DFT results

NaLi2AsBr6 (R3); r2SCAN+rVV10 shifted to the HSE06 gap; onset of direct absorption at 1 per μm: 3.91 eV; computed onset above band gap: 0.02 eV; onset of direct absorption at 10 per μm: 3.94 eV; direct absorption at 589 nm: 0.00 per μm; efficiency of an ideal solar cell 0.5 μm thick by direct absorption: 0.1 %
KNbO8P2 (C2/c); r2SCAN shifted to the HSE06 gap; onset of direct absorption at 1 per μm: 4.38 eV; computed onset above band gap: 0.05 eV; onset of direct absorption at 10 per μm: 4.52 eV; direct absorption at 589 nm: 0.00 per μm; efficiency of an ideal solar cell 0.5 μm thick by direct absorption: 0.0 %
NH4CdPO4·H2O (Pnma); r2SCAN+rVV10 shifted to the HSE06 gap; onset of direct absorption at 1 per μm: 6.65 eV; computed onset above band gap: 1.38 eV; onset of direct absorption at 10 per μm: 7.16 eV; direct absorption at 589 nm: 0.00 per μm; efficiency of an ideal solar cell 0.5 μm thick by direct absorption: 0.0 %
Ba2NdO6Sb (R-3); r2SCAN shifted to the HSE06 gap (remark: 4f levels left out); onset of direct absorption at 1 per μm: 6.27 eV; computed onset above band gap: 0.54 eV; onset of direct absorption at 10 per μm: 6.56 eV; direct absorption at 589 nm: 0.00 per μm; efficiency of an ideal solar cell 0.5 μm thick by direct absorption: 0.0 %
LiCdCoF6 (C2/c); r2SCAN+U shifted to the HSE06 gap; onset of direct absorption at 1 per μm: 3.94 eV; computed onset above band gap: 0.08 eV; onset of direct absorption at 10 per μm: 4.99 eV; direct absorption at 589 nm: 0.00 per μm; efficiency of an ideal solar cell 0.5 μm thick by direct absorption: 0.0 %
KCaAsS4 (P21/m); r2SCAN+rVV10 shifted to the HSE06 gap; onset of direct absorption at 1 per μm: 3.27 eV; computed onset above band gap: 0.27 eV; onset of direct absorption at 10 per μm: 3.99 eV; direct absorption at 589 nm: 0.00 per μm; efficiency of an ideal solar cell 0.5 μm thick by direct absorption: 2.4 %
Li3TiF6 (C2/c); r2SCAN+U shifted to the HSE06 gap; onset of direct absorption at 1 per μm: 7.89 eV; computed onset above band gap: 4.44 eV; onset of direct absorption at 10 per μm: 8.11 eV; direct absorption at 589 nm: 0.00 per μm; efficiency of an ideal solar cell 0.5 μm thick by direct absorption: 0.2 %
NpO(PO4) (Pnma); r2SCAN shifted to the HSE06 gap; onset of direct absorption at 1 per μm: 3.32 eV; computed onset above band gap: 0.04 eV; onset of direct absorption at 10 per μm: 4.53 eV; direct absorption at 589 nm: 0.00 per μm; efficiency of an ideal solar cell 0.5 μm thick by direct absorption: 1.6 %